Calculated properties

rhodium aluminide (RhAl) in Pm3̄m, No. 221, Os impurity, rich limits set by the pure elements or spontaneous vacancies, ignoring other compounds | RPBE on r2SCAN geometries (remark: the same calculation in r2SCAN missed its lab check) | equilibrium activation energy of diffusion by Rh vacancies, from its most stable site (Rh-rich) 5.88 eV | equilibrium activation energy of diffusion by Rh vacancies, from its most stable site (Al-rich) 4.29 eV